| compound | symmetry | system | theory | remark | result |
|---|---|---|---|---|---|
| beta-gallium oxide | C2/m | iron–zinc defect pair (Fe_Ga–Zn_Ga), charge +1, spin 3/2, on the Ga site with 4 O at a mean 1.84 Å and the Ga site with 6 O at a mean 2.00 Å, about C1 symmetry, nucleus: O with 1 Fe at 1.86 Å and 2 Ga at 1.89 Å, 1.86 Å from the atom with the most spin | HSE | the ground state is unsure | isotropic ¹⁷O hyperfine coupling a -6.30 MHz; axial ¹⁷O hyperfine coupling b (A∥ = a + 2b) -4.52 MHz; quadrupole coupling eQVzz/h of ¹⁷O 7.30 MHz; field-gradient asymmetry η 0.76; net spin on the atom (in its Voronoi cell) 0.027 electrons; net s spin on the atom (in its PAW sphere) 0.002 electrons |
| ordered Hf0.5Zr0.5O2 | Pc | gallium–tungsten defect pair (Ga_Hf–W_Hf), polar orthorhombic phase, Hf and Zr in alternate (001) planes, charge -2, spin 3/2, about C1 symmetry, nucleus: O with 2 Zr at 2.11 to 2.23 Å, 1 W at 2.19 Å and 1 Hf at 2.26 Å, 2.19 Å from the atom with the most spin | HSE | - | isotropic ¹⁷O hyperfine coupling a -3.67 MHz; axial ¹⁷O hyperfine coupling b (A∥ = a + 2b) 1.61 MHz; quadrupole coupling eQVzz/h of ¹⁷O -1.85 MHz; field-gradient asymmetry η 0.65; net spin on the atom (in its Voronoi cell) 0.080 electrons; net s spin on the atom (in its PAW sphere) 0.001 electrons |
| HfO2 (hafnium oxide) | Pca21 | lanthanum atom occupying a hafnium lattice site (La_Hf), charge 0, spin 1/2, about C1 symmetry, nucleus: O with 1 O at 2.08 Å and 4 Hf at 2.19 to 2.32 Å, 2.08 Å from the atom with the most spin | PBEsol on HSE06 geometries | a lower, rearranged state exists; the electron may be partly the host's own | isotropic ¹⁷O hyperfine coupling a -46.4 MHz; axial ¹⁷O hyperfine coupling b (A∥ = a + 2b) -54.9 MHz; quadrupole coupling eQVzz/h of ¹⁷O -5.05 MHz; net spin on the atom (in its Voronoi cell) 0.345 electrons |
| alpha-Al2O3 | R-3c | interstitial Au, charge 0, spin 1/2, about C1 symmetry, nucleus: O with 3 Al at 1.82 to 1.95 Å and 1 Au at 2.23 Å, 2.23 Å from the atom with the most spin | DD-PBE0 on HSE06 geometries | this charge is never the stable one | isotropic ¹⁷O hyperfine coupling a -111 MHz; axial ¹⁷O hyperfine coupling b (A∥ = a + 2b) -25.4 MHz; quadrupole coupling eQVzz/h of ¹⁷O 1.75 MHz; net spin on the atom (in its Voronoi cell) 0.146 electrons |
| cubic yttrium oxide | - | germanium–hydrogen defect pair (Ge_Y–H_i), charge -1, spin 1/2, on the Y site with 6 O at a mean 2.28 Å, about C1 symmetry, nucleus: O with 1 Ge at 1.92 Å and 3 Y at 2.23 to 2.39 Å, 1.92 Å from the atom with the most spin | DD-PBE0 on HSE06 geometries | this charge is never the stable one | isotropic ¹⁷O hyperfine coupling a -3.33 MHz; axial ¹⁷O hyperfine coupling b (A∥ = a + 2b) -7.88 MHz; quadrupole coupling eQVzz/h of ¹⁷O -2.28 MHz; net spin on the atom (in its Voronoi cell) 0.054 electrons |
| periclase (magnesium oxide) | - | boron–nitrogen defect pair (B_Mg–N_O), charge -1, spin 1/2, about Cs symmetry, nucleus: O with 5 Mg at 1.97 to 2.05 Å, 2.89 Å from the atom with the most spin | HSE | this charge is never the stable one | isotropic ¹⁷O hyperfine coupling a -35.1 MHz; axial ¹⁷O hyperfine coupling b (A∥ = a + 2b) -4.28 MHz; quadrupole coupling eQVzz/h of ¹⁷O 1.64 MHz; field-gradient asymmetry η 0.06; net spin on the atom (in its Voronoi cell) 0.039 electrons; net s spin on the atom (in its PAW sphere) 0.004 electrons |
| alpha-quartz silica | - | carbon–hafnium defect pair (C_Si–Hf_Si), charge +1, spin 1/2, about C1 symmetry, nucleus: O with 2 Si at 1.60 to 1.62 Å, 2.52 Å from the atom with the most spin | DD-PBE0 on HSE06 geometries | - | isotropic ¹⁷O hyperfine coupling a -4.38 MHz; axial ¹⁷O hyperfine coupling b (A∥ = a + 2b) -8.70 MHz; quadrupole coupling eQVzz/h of ¹⁷O -5.17 MHz; net spin on the atom (in its Voronoi cell) 0.043 electrons |
| m-zirconia | - | gold atom occupying a zirconium lattice site (Au_Zr), charge -2, spin 1/2, about C1 symmetry, nucleus: O with 2 Zr at 2.00 to 2.09 Å and 1 Au at 2.08 Å, 2.08 Å from the atom with the most spin | DD-PBE0 on HSE06 geometries | - | isotropic ¹⁷O hyperfine coupling a -70.5 MHz; axial ¹⁷O hyperfine coupling b (A∥ = a + 2b) -17.7 MHz; quadrupole coupling eQVzz/h of ¹⁷O -3.66 MHz; net spin on the atom (in its Voronoi cell) 0.110 electrons |
| antiferrodistortive strontium titanate | - | chromium atom occupying a titanium lattice site (Cr_Ti), charge +1, spin 1/2, about C1 symmetry, nucleus: O with 1 Cr at 1.75 Å, 1 Ti at 2.28 Å and 3 Sr at 2.63 to 2.82 Å, 1.75 Å from the atom with the most spin | PBEsol on HSE06 geometries | some of the distortion may be the host's own | isotropic ¹⁷O hyperfine coupling a 2.46 MHz; axial ¹⁷O hyperfine coupling b (A∥ = a + 2b) -2.89 MHz; quadrupole coupling eQVzz/h of ¹⁷O -2.14 MHz; net spin on the atom (in its Voronoi cell) -0.051 electrons |
| HfSiO4 (hafnium silicate) | I41/amd | boron–hydrogen defect pair (B_Si–H_i), charge -1, spin 1/2, about C1 symmetry, nucleus: O with 1 Si at 1.65 Å and 2 Hf at 2.10 to 2.12 Å, 2.61 Å from the atom with the most spin | PBEsol on HSE06 geometries | this charge is never the stable one | isotropic ¹⁷O hyperfine coupling a -61.5 MHz; axial ¹⁷O hyperfine coupling b (A∥ = a + 2b) -7.55 MHz; quadrupole coupling eQVzz/h of ¹⁷O -2.23 MHz; net spin on the atom (in its Voronoi cell) 0.059 electrons |
| rutile germanium dioxide | P42/mnm | copper atom occupying a germanium lattice site (Cu_Ge), charge +1, spin 2, about C2v symmetry, nucleus: O with 3 Ge at 1.86 to 1.93 Å, 4.45 Å from the atom with the most spin, mean of 4 alike | HSE | - | isotropic ¹⁷O hyperfine coupling a -0.79 MHz; axial ¹⁷O hyperfine coupling b (A∥ = a + 2b) -1.38 MHz; quadrupole coupling eQVzz/h of ¹⁷O 7.63 MHz; field-gradient asymmetry η 0.09; net spin on the atom (in its Voronoi cell) 0.026 electrons; net s spin on the atom (in its PAW sphere) 0.001 electrons |
| c-indium oxide | - | iridium atom occupying an indium lattice site (Ir_In), charge +2, spin 1, on the In site with 6 O at a mean 2.18 Å, about Ci symmetry, nucleus: O with 4 In at 2.10 to 2.28 Å, 4.01 Å from the atom with the most spin, mean of 2 alike | PBEsol on HSE06 geometries | - | isotropic ¹⁷O hyperfine coupling a -4.64 MHz; axial ¹⁷O hyperfine coupling b (A∥ = a + 2b) -1.69 MHz; quadrupole coupling eQVzz/h of ¹⁷O -1.60 MHz; net spin on the atom (in its Voronoi cell) 0.043 electrons |